Calculated properties

Q: What does r2SCAN+U give for cobalt borate phosphate (Co₃(BO₃)(PO₄)) (No. 8)?
A: The computed band gap Eg is 3.4 eV.

Task: estimate the r2SCAN+rVV10 result for NaGaTe₂ (No. 140).
Answer: computed band gap Eg 0.5 eV

Q: What does r²SCAN give for YSc₃S₆ (No. 11)?
A: The computed band gap Eg is 1.0 eV.

Q: What does r2SCAN+U+rVV10 give for Fe3(PO4)2·8H2O (C2/m)?
A: The computed band gap Eg is 3.3 eV.

Q: What does r²SCAN give for Ba₂La₂Cu₂Ti₂O₁₁ (No. 123)?
A: The computed band gap Eg is 0.5 eV.

Q: What does r²SCAN give for lead(IV) sulfide (PbS₂) (No. 140)?
A: The computed band gap Eg is 0.3 eV.

Q: What does r²SCAN give for KAlSiO₄ (No. 159)?
A: The computed band gap Eg is 5.2 eV.

Task: estimate the r²SCAN result for K4CuV5O15Cl (P4).
Answer: computed band gap Eg 0.7 eV

Q: What does r²SCAN give for Sr₂Pb₂GdCu₃O₈ (No. 123)?
A: The computed band gap Eg is 0.5 eV.

Q: What does r²SCAN give for monoclinic nickel diphosphide?
A: The computed band gap Eg is 0.5 eV.
In the lab, it shows an optical gap of 0.73 eV (300 K, direct).

Task: estimate the r2SCAN+U result for Ag₂CrF₅ (No. 71).
Answer: computed band gap Eg 1.9 eV

Task: estimate the r2SCAN+rVV10 result for Sr3CaS4 (P4/mmm).
Answer: computed band gap Eg 2.8 eV

Q: What does r2SCAN+rVV10 give for Bi₂Ge₃Te₆ (No. 166)?
A: The computed band gap Eg is 0.7 eV.
Measurements on Bi2Ge3Te6 (R-3m) find a band gap of 0.24 eV (0 K).

Q: What does r²SCAN give for K₂SrBe₂F₈ (No. 166)?
A: The computed band gap Eg is 8.4 eV.

Q: What does r2SCAN+rVV10 give for Bi₂Sn₃Te₆ (No. 166)?
A: The computed band gap Eg is 0.5 eV.

Task: estimate the r²SCAN result for CaLaMgAl₂Si₃O₁₂(OH) (No. 11).
Answer: computed band gap Eg 5.2 eV